Within TASK on r2SCAN geometries, beryllium-doped GaAs (F-43m) with a dopant concentration of 3.4×10²⁰ atoms/cm³ (1.56% of the gallium replaced) (neutral dopants in a periodic supercell, undoped r2SCAN lattice parameters, without SOC) (remark: not checked against measurements) is found to have a ΔE_VBM (doped minus undoped, host cores aligned) of 0.032 eV, a fraction of spectral weight preserved at the valence band edge of 99 %, a Be character of the VBM of 0.3 %, a doping-induced conduction band edge shift (aligned at the host cores) of 0.040 eV, a band-unfolding weight of the CBM state of 99 % and a Be character at the bottom of the conduction band of 0.2 %.
ZrO2:Lu (Pca2₁, 6.25% cation-site substitution, 1.56% of O sites vacant for charge balance) (zero stress, single Zr30Lu2O63 SQS, lowest-energy unconstrained switching path found, 32 f.u. reversed) was studied in HSE06 on r2SCAN+rVV10 geometries, where its calculated bandgap energy (at the transition state) equals 5.3 eV.
the reaction CH3CH2CH3* → CH3CH2CH2* + H* on Mo(110) was studied in optB88-vdW//rev-vdW-DF2 (remark: not checked against measurements), where its surface reaction energy ΔE, each adsorbate in its own cell equals -0.61 eV.
the cleavage of the Si–N bond by aqueous F⁻ in the Si(NH2)3-N(CH3)SiH3 cluster model of SiCN (1 M etchant, 3 more waters treated explicitly, associative channel) was studied in ωB97M-V/SMD//B3LYP-D4 (remark: this method missed its lab check), where its ΔE_elec of the product complex vs. separated reactants equals -68.1 kJ mol⁻¹.
Sr-doped antipolar orthorhombic Pbca HfO2 with 3.12% Sr on the cation sites and 1.56% charge-compensating O vacancies on the O sites (Hf31SrO63 SQS supercell, one configuration, matched to the polar phase's (111) plane at +1% biaxial strain, own lowest-energy orientation) was studied in HSE06 on r2SCAN+rVV10 geometries (remark: not checked against measurements), where its HOMO offset relative to the polar Pca2_1 film, with levels aligned at the anions equals -0.07 eV and its CBM relative to the polar Pca21 film's CBM, anion-aligned equals 0.53 eV.
gaseous SnCl2(NEt2) (name: dichloro(diethylamido)tin) was studied in ωB97M-V without VV10//ωB97X-D3(BJ), where its electric dipole moment equals 6.27 D.
An O atom (bonded to 1 In and 2 Zn; 3.72 Å from the defect) at an O vacancy holding two H (charge 0; as two H on metals; the missing O was bonded to 2 In, 1 Ga and 1 Zn; nearest metals In at 2.1 Å, Zn at 2.2 Å, Ga at 2.3 Å, In at 2.6 Å and Zn at 3.0 Å) in glassy InGaZnO4 was studied in HSE06 on r2SCAN geometries (remark: such values missed their lab check; a learned potential made the glass), where its oxygen-17 quadrupolar coupling C_Q equals 3.12 MHz.
Within PBEsol, the band of the Si-H stretch of SiH bonded to two Ge and Si (one mode per cell) at the reacting site after the step Si2H6(g) → Si2H5* + H* (at the two atoms of one dimer (bare Si and bare Si)) on clean Si0.25Ge0.75(001)-2×1 (2.5 nm² cell) (remark: the product may have lower forms) is found to have an average length of the stretching bonds of 1.508 angstrom.
HCl on clean anatase TiO2(101) (undissociated, 0.86 molecules/nm²) was studied in HSE06-D3//r2SCAN+rVV10 (remark: not checked against measurements), where its adsorption energy E_ads (negative = exothermic) equals -0.57 eV.
a 5-layer-thick WS2 film stacked AbA-BaB-AcA-CbC-BcB (bottom-up stacking notation, uppercase anions) was studied in r2SCAN+rVV10, where its interplanar spacing across the van der Waals gap between layers 1 and 2 from the bottom equals 3.134 angstrom, its interplanar spacing across the van der Waals gap between layers 2 and 3 from the bottom equals 3.117 angstrom, its interplanar spacing across the van der Waals gap between layers 3 and 4 from the bottom equals 3.116 angstrom and its interplanar spacing across the van der Waals gap between layers 4 and 5 from the bottom equals 3.134 angstrom.
Within RPBE//rev-vdW-DF2, the reaction SiI* → I* + Si* on Si/Ti-terminated C54-TiSi2(131) (axes a < b < c) (remark: not checked against measurements; the surface itself rearranges) is found to have a surface reaction energy ΔE, each adsorbate in its own cell of -1.31 eV.
wurtzite GaN doped with 25% Y on the cation sites (stress-free, single Ga36Y12N48 special quasirandom structure, collective polarization reversal through the hexagonal-BN-like intermediate) was studied in PBEsol, where its c-axis spontaneous polarization, half the polarization change on switching equals 113.0 μC/cm².